| Crystal | Space group | System | Functional | Result |
|---|---|---|---|---|
| SiC | P6_3mc | one Se atom in place of Si at a (4,4) stacking fault (quadruple Shockley type) on the (0001) plane, 4H polytype, Zhdanov stacking sequence running towards the silicon face, in the 0 charge state | r²SCAN (VASP) | Bader charge on Se at the site closest to the fault plane 0.4 e; d_min(Se–C) at the site closest to the fault plane 1.954 Å; off-center displacement of Se at the site closest to the fault plane 0.53 Å; QTAIM charge of Se at a site remote from the fault 0.7 e; shortest nearest-neighbour distance d(Se–C) at a site remote from the fault 1.990 Å; off-center displacement of Se far from the fault 0.06 Å |
| InSb | F-43m | Se on Sb's site at the intrinsic stacking fault on (111), charge +1 | r²SCAN (VASP) | Bader charge on Se at the site closest to the fault plane -0.8 e; d_min(Se–In) at the site closest to the fault plane 2.823 Å; off-center displacement of Se at the site closest to the fault plane 0.01 Å; QTAIM charge of Se at a site remote from the fault -0.8 e; shortest nearest-neighbour distance d(Se–In) at a site remote from the fault 2.821 Å; off-center displacement of Se far from the fault 0.00 Å |